First-principles data

## transition state in the aqueous oxidation of the Ge-Ge bond of GeH2(GeH3)-GeH3 (a cluster model of germanium) by Cl2, 3 further explicit waters, etchant at 1 mol/L, one-step oxidation; at this point: 2 Ge-Cl bonds form, Ge-Ge breaks and Cl-Cl breaks
B3LYP-D4/C-PCM results
Ge-Ge distance (bond to the leaving group): 2.644 Å
magnitude of the imaginary frequency: 158 cm-1
Ge-Cl distance (forming bond): 2.707 Å
angle between the forming bond and the bond to the leaving group: 64 degrees

## aqueous GeH2(GeH3)-GeH3, before any attack on the bond shown by the dash
B3LYP-D4/C-PCM results
Ge-Ge distance (bond to the leaving group): 2.437 Å

## first intermediate in the aqueous cleavage of the Ge-Ge bond of GeH2(OH)-GeH3 (a cluster model of germanium) by HF, 3 further explicit waters, etchant at 1 mol/L, associative path; at this point: adduct
B3LYP-D4/C-PCM results
Ge-Ge distance (bond to the leaving group): 2.433 Å
Ge-F distance (new bond): 1.903 Å
angle between the new bond and the bond to the leaving group: 98 degrees